Calculated properties

| compound | space group | functional | result | experiment |
|---|---|---|---|---|
| ThGeTe | I4/mmm | DFT-r2SCAN | shear modulus 46.3 GPa; Young modulus 116 GPa | - |
| Ta4HfGe3B | Cmcm | DFT-PBE | calculated energy band gap 0.00 eV | - |
| NpCrS3 | Pnma | DFT-r2SCAN | formation enthalpy -1.63 eV/atom | - |
| CrMnCs2O4 | I-4 | DFT-PBE | density 4.76 g/cc; energy above the lowest-energy combination of other phases 119 meV per atom; atomisation energy per atom 4.43 eV/atom | - |
| BiBaO2I | C2/m | r2SCAN+rVV10 | density 6.76 g/cc; atomisation energy per atom 4.43 eV/atom | - |
| ScCsCl3 | P63/mmc | r2SCAN+rVV10 | unsigned degree of spin polarisation at E_F 45 % | - |
| RbAuI2 | P6222 | DFT-PBE | density 2.58 g/cc; atomisation energy per atom 2.35 eV/atom | - |
| Al3Zr2Sc8Si7 | Amm2 | DFT-PBE | density 3.60 g/cc; energy above the lowest-energy combination of other phases 37 meV per atom; atomisation energy per atom 5.10 eV/atom; DOS at the Fermi level 0.64 per eV per atom | - |
| lithium tetrafluoroaurate | C2/c | DD-r2SCANH with spin-orbit coupling | calculated energy band gap 7.03 eV | - |
| molybdenum oxytrichloride | P42/mnm | r2SCAN+rVV10 | density 3.37 g/cc; energy above the lowest-energy combination of other phases 15 meV per atom; atomisation energy per atom 3.96 eV/atom | MoOCl3 (monoclinic, P21/c): density = 3.151 g/cm³ (single crystal, X-ray density, X-ray diffraction) |
| PdNiCsF5 | Imma | r2SCAN+U | magnetic moment per atom 0.00 Bohr magnetons per atom | - |
| Mn5O4 | C222 | DFT-r2SCAN | calculated minimum direct energy gap 1.36 eV | - |